First-principles data

Formula; Symmetry; System; Functional; Result
FrAcHf₂O₆; Pmn2₁, No. 31; -; HSE06; computed band gap 4.84 eV
Pt₂ZnIn₂Sn; P4̄m2, No. 115; wavelength: 633, thickness: 10; r2SCAN; "least plasma energy over polarisations 6.78 eV; reflectance at 633 nm 78 %; plasmonic quality −ε1/ε2 at 633 nm 1.90; lightness L* 84; redness a* 1; yellowness b* 28"